## CH₃CHCH on the Si/Ti-terminated (0001) surface of Ti₅Si₃
rev-vdW-DF2 results
remark: the program warned about an electronic state; some starts fell apart, so it may be short-lived
shortest bond from adsorbate C to surface Ti: 2.07 Å
shortest bond from adsorbate C to surface Si: 2.35 Å
shortest bond from adsorbate H to surface Ti: 1.99 Å
longest C-H bond length within the adsorbate: 1.16 Å
longest C-C bond length within the adsorbate: 1.52 Å

## CF₂ adsorbed on fluorinated anatase TiO₂(001) with 4.7 terminal F per nm², adsorbed without dissociation, 0.78/nm²
r²SCAN+rVV10 results
remark: distant slab atoms move, so it may depend on the cell's size; the real surface's reconstruction is left out; at best metastable, as a reacted form is lower in r2SCAN+rVV10
shortest bond from adsorbate C to surface Ti: 2.07 Å
shortest bond from adsorbate C to surface O: 1.38 Å
largest change in C-F bond length on adsorption: 0.045 Å